DFT results

* m-HfO2(-111) surface, modified from bare by replacing O with 2 Br (3.1 nm⁻²), recoil ejection of Hf from the surface, kick along the outward normal to the Hf atom, which has 5 Hf-O and 2 Hf-Br bonds to the surface and lies 2.43 Å below the highest atom, 1.31 nm² cell at 0 K, one trajectory after a recoil of 18.24 eV, the departing fragment being the kicked atoms with any ligands that hung on them, less any that have broken away: r2SCAN molecular dynamics (remark: may be off, as the trajectory didn't conserve energy well) rise of the departing fragment (at 172.72 fs) 3.52 Å, rise of the departing fragment (at 271.72 fs) 4.02 Å, rise of the departing fragment (at 316.24 fs) 4.51 Å, rise of the departing fragment (at 365.6 fs) 5.00 Å
* fluorinated bixbyite In2O3(111), with 10.1 F per nm², recoil ejection of InF from the surface, single trajectory, E_recoil = 11.77 eV, InF with its bridging ligands kicked collectively along the outward normal, 2 In–O + 3 In–F + 1 F–In bonds to the surface, In depth 1.32 Å below the top atom, cell area 1.78 nm², 0 K, leaving fragment = kicked atoms + ligands still attached − any lost: r2SCAN molecular dynamics rise of the departing fragment (at 120.39 fs) 3.50 Å, rise of the departing fragment (at 155.01 fs) 4.04 Å, rise of the departing fragment (at 189.98 fs) 4.52 Å
* fluorinated α-Al2O3(0001), with 15.3 bridging F per nm², then modified (O replaced by 2 F: 4.4 per nm²), recoil ejection of AlF from the surface, kick along the outward normal to the group AlF as a whole with ligands that it shared with its neighbours, which has 5 Al-F and 1 F-Al bonds to the surface and whose Al lies 1.17 Å below the highest atom, 1.37 nm² cell at 0 K, one trajectory after a recoil of 10.09 eV, the departing fragment being the kicked atoms with any ligands that hung on them, less any that have broken away: r2SCAN molecular dynamics rise of the departing fragment (at 109.63 fs) 3.54 Å, rise of the departing fragment (at 137.94 fs) 4.02 Å, rise of the departing fragment (at 173.94 fs) 4.52 Å
* clean Al(111) + 3.6 Cl/nm², recoil ejection of Cl from the surface, kick along the outward normal to the Cl atom, which has 1 Cl-Al bond to the surface and is outermost, 0.83 nm² cell at 0 K, one trajectory after a recoil of 4.139 eV, the departing fragment being the kicked atoms with any ligands that hung on them, less any that have broken away: r2SCAN molecular dynamics rise of the departing fragment (at 12.92 fs) 0.59 Å, rise of the departing fragment (at 24.31 fs) 1.03 Å, rise of the departing fragment (at 41.51 fs) 1.53 Å, rise of the departing fragment (at 88.75 fs) 2.01 Å, rise of the departing fragment (at 120.57 fs) 2.55 Å
* reconstructed amorphous InGaZnO4 with OH, plus 5.2 HF per nm², recoil ejection of Zn(OH2) from the surface, Zn(OH2) launched outward along the surface normal with 14.45 eV, all its atoms at one velocity, 2 Zn-O and 2 Zn-F surface bonds, Zn 2.09 Å below the highest atom, 1.16 nm² cell at 0 K, single run, the outgoing fragment being the kicked atoms with any ligands still hanging on, minus any that broke away: r2SCAN molecular dynamics (remark: may be off, as the trajectory didn't conserve energy well; a learned potential made the glass) rise of the departing fragment (at 94.3 fs) 3.51 Å, rise of the departing fragment (at 126.86 fs) 4.01 Å, rise of the departing fragment (at 177.81 fs) 4.51 Å, rise of the departing fragment (at 235.62 fs) 5.00 Å
* initially bare Cu(110), then modified (added Cl: 11.2 per nm²), recoil ejection of Cu from the surface, kick along the outward normal to the Cu atom, which has 3 Cu-Cu and 3 Cu-Cl bonds to the surface and lies 0.84 Å below the highest atom, 0.72 nm² cell at 0 K, one trajectory after a recoil of 4.862 eV, the departing fragment being the kicked atoms with any ligands that hung on them, less any that have broken away: r2SCAN molecular dynamics rise of the departing fragment (at 14.69 fs) 0.56 Å, rise of the departing fragment (at 27.08 fs) 1.00 Å, rise of the departing fragment (at 43.12 fs) 1.54 Å, rise of the departing fragment (at 61.64 fs) 2.06 Å, rise of the departing fragment (at 80.74 fs) 2.50 Å, rise of the departing fragment (at 116.18 fs) 3.01 Å
* clean Mo(110) + 14.3 H/nm², recoil ejection of MoH from the surface, MoH incl. shared ligands, outward surface-normal recoil of 8.426 eV (one trajectory), 10 Mo-Mo, 2 Mo-H, 2 H-Mo surface bonds, Mo 1.08 Å below the top atom, 0.84 nm² cell, 0 K, fragment: kicked atoms plus attached ligands, detached ones removed: r2SCAN molecular dynamics rise of the departing fragment (at 144.26 fs) 3.51 Å, rise of the departing fragment (at 194.8 fs) 4.00 Å